First-principles data

With PBEsol, we obtain for PbHgSeTe in Pmm2 a volume per atom of 36.8 A^3/atom. Calculations on C4H5IN2O in P-1 (-4.5% biaxial strain in the (010) plane) with HISS+SOC yield a calculated VBM–CBM gap of 5.16 eV. Calculations on Ti4MnCu3 in P4/mmm with MACE-MPA-0 (machine-learned potential) yield an elastic constant C44 of 56.65 GPa, a ν_VRH of 0.354, a v_L (polycrystal) of 5.248 km/s, a transverse sound velocity v_t of the polycrystalline aggregate of 2.492 km/s and a Θ_D (elastic) of 345.1 K. Calculations on ScNi4In in F-43m with PBEsol+U yield a volume per atom of 13.1 A^3/atom.